Simulation summary

compound, case, functional, remark, result
"Al(110) surface carrying 1.1 adsorbed bromine atoms per nm², with no termination before adsorption", "reaction 1/2 Br2(g) → Br(surface), 0.90 nm² cell", r2SCAN+rVV10, this method missed its lab check, mean reaction energy between zero coverage and this coverage -2.21 eV
"Si(100)-(2×1), with one Cl on each dimer atom, after replacing 5.1 Cl per nm² by F", "reaction Cl(surface) + 1/2 F2(g) → F(surface) + 1/2 Cl2(g), 1.18 nm² cell", HSE06//r2SCAN+rVV10, r2SCAN+rVV10 missed its lab check on metals, mean reaction energy between zero coverage and this coverage -2.12 eV
"initially bare Cu(111), after adsorbing 4.6 N per nm²", "reaction 1/2 N2(g) → N(surface), 0.66 nm² cell", r2SCAN+rVV10, "this method missed its lab check; a rebuilt layer, which a real surface needn't reach", mean reaction energy between zero coverage and this coverage 0.92 eV; mean differential reaction energy over the coverage step from 1.5 per nm² to this coverage 0.77 eV
"initially bare monoclinic HfO2(-111), after adsorbing 10.7 HF per nm²", "reaction HF(g) → HF(surface, split or whole), 1.31 nm² cell", RPBE//r2SCAN+rVV10, "not checked against measurements; a rebuilt layer, which a real surface needn't reach", mean reaction energy between zero coverage and this coverage -0.95 eV; mean differential reaction energy over the coverage step from 6.9 per nm² to this coverage -0.46 eV
"initially bare AlN(10-10), after replacing 3.2 N per nm² by 3 F each", "reaction N(surface) + 3/2 F2(g) → 3 F(surface) + 1/2 N2(g), 0.93 nm² cell", RPBE//r2SCAN+rVV10, not checked against measurements, mean reaction energy between zero coverage and this coverage -12.66 eV
"W(110) surface carrying 21.2 adsorbed oxygen atoms per nm², with no termination before adsorption", "reaction O(g) → O(surface), 0.85 nm² cell", rev-vdW-DF2//r2SCAN+rVV10, "r2SCAN+rVV10 missed its lab check; a rebuilt layer, which a real surface needn't reach; this coverage is unstable against its neighbours, or a lower structure was missed", mean reaction energy between zero coverage and this coverage -6.59 eV
"initially bare Si0.5Ge0.5(100), with buckled dimers (p(2×2)), after adsorbing 16.3 F per nm²", "reaction 1/2 F2(g) → F(surface), 1.23 nm² cell", (RPA+rSE)@PBEsol//r2SCAN+rVV10, "r2SCAN+rVV10 missed its lab check on metals; a rebuilt layer, which a real surface needn't reach; one random arrangement of the alloy", mean reaction energy between zero coverage and this coverage -4.29 eV
"initially bare amorphous Al2O3, after replacing 7.2 O per nm² by 2 F each", "reaction O(surface) + 2 HF(g) → 2 F(surface) + H2O(g), 1.11 nm² cell", RPBE//r2SCAN+rVV10, "not checked against measurements; a rebuilt layer, which a real surface needn't reach; one patch of a glass that a learned potential made; the slab may be too thin", mean reaction energy between zero coverage and this coverage -1.52 eV; mean differential reaction energy over the coverage step from 5.4 per nm² to this coverage -0.86 eV